DFT results

Formula; Symmetry; Case; Method; Remark; WF [eV]
W3MoC4(100) surface; Imm2, no. 44; thickness t = 4.3 Å; WC; -; 4.19
YScO2(10-10) surface; R-3m, no. 166; thickness t = 10.2 Å; DFT (PBEsol); -; 3.06
V2Ni3(001) surface; Cmcm, no. 63; thickness t = 6.1 Å; r2SCAN meta-GGA; doubtful; 4.72
Zr6CN2; P-31m; (10-10) surface, 9.8 Å film; DFT (PBEsol); -; 3.10
Ta3WMo2(101) surface; P4/mmm, no. 123; thickness t = 6.1 Å; HSE06 hybrid DFT; -; 3.85
Ir3Rh2(110) surface; I4/mmm, no. 139; thickness t = 5.7 Å; HSE06 hybrid DFT; -; 5.21
Au2Pd3Sn2(001) surface; C2/m, no. 12; thickness t = 13.0 Å; DFT (PBEsol); -; 4.65
SrGaN; P4/nmm; (100) surface, 9.4 Å film; HSEsol; doubtful: this k-mesh is coarse for a metal; 2.84
WRu3Al2; P4/mmm; (101) surface, 11.4 Å film; DFT (PBEsol); -; 4.25
W2N3; -; S atom occupying a N lattice site (SN) (3-fold site) in a sheet, sublattice concentration 1/21; r2SCAN meta-GGA; doubtful; 7.16
RuRhNi2(100) surface; I-4m2, no. 119; thickness t = 5.4 Å; HSE06 hybrid DFT; -; 4.91
Cu5Ge(100) surface; C2/m, no. 12; thickness t = 15.3 Å; DFT-LDA; -; 4.58
WCo(11-20) surface; R-3m, no. 166; thickness t = 8.0 Å; DFT-LDA; -; 4.47
MnFe2PdNi2; -; (110) film, about 7 Å thick (on the ordered crystal's own axes); HSEsol; doubtful; 4.38
ScNi2P2; I4/mmm; (100) surface, 3.7 Å film; mTASK; -; 3.62
Hf6Sn2Ge; -; (10-10)-oriented film, thickness: approx. 13 Å, indexing: ordered cell, substitution: Pb for outermost Sn; HSE06 hybrid DFT; -; 3.94
Y3PtIn5; P-62m; (10-10) surface, 6.4 Å film; HSEsol; -; 3.84
KTbS2; R-3m; (11-20) surface, 8.0 Å film; DFT (PBEsol); doubtful: the run may have ended in a false, metastable or unconverged electronic or spin state; 3.54
MgNiN(110) surface; P4/mmm, no. 123; thickness t = 8.8 Å; r2SCAN meta-GGA; doubtful; 4.14
Sc3ZnAl3Ge2(10-10) surface; P-62m, no. 189; thickness t = 11.7 Å; HISS; -; 3.30
CaSc2Pd2(100) surface; P4/mbm, no. 127; thickness t = 3.9 Å; r2SCAN+SOC; -; 3.35
BaPdP; P63/mmc; (11-20) surface, 6.2 Å film; HISS+SOC; -; 2.73
Cs2Ni3S4(110) surface; Fmmm, no. 69; thickness t = 10.1 Å; GAM; -; 3.50
Hf5C4N; Immm; (010) surface, 4.6 Å film; r2SCAN meta-GGA; -; 2.72